TiRu on β-Ga2O3(-201) was studied in r²SCAN, where its interfacial energy σ equals 0.03 J/m2.
Within r²SCAN, NiSb on GaSb(110) is found to have an interfacial energy σ of 0.67 J/m2.
Si(001) covered by ErSi was studied in r²SCAN, where its interfacial energy σ equals 1.04 J/m2.
GaP(110) covered by Mo3Ge was studied in r²SCAN, where its interfacial energy σ equals 1.19 J/m2.
Within r²SCAN, Au2Bi on AlGaN2(10-10) is found to have an interfacial energy σ of 1.57 J/m2.
AlSb(001) covered by MnCu2Al was studied in r²SCAN, where its interfacial energy σ equals 1.43 J/m2.
GaP(110) covered by Rh was studied in r²SCAN, where its interfacial energy σ equals -0.72 J/m2.
Within r²SCAN, Hf5Si3 on 4H-SiC(000-1) is found to have an interfacial energy σ of 1.71 J/m2.